{"formula": "SbAsTa2O8", "sg": "Pnn2", "xc": "MACE-MPA-0 (machine-learned potential)", "remark": "doubtful: the cell and its end members may not have kept one structure", "excess enthalpy over a mechanical mixture of Pnna AsTaO4 and Pnna SbTaO4 [meV per atom]": 0.487}
{"formula": "Sb3AsTa4O16", "sg": "P2", "xc": "DFT-HSE06", "remark": "doubtful: it includes the strain energy of another functional's geometry", "excess enthalpy over a mechanical mixture of Pnna AsTaO4 and Pnna SbTaO4 [meV per atom]": -0.826}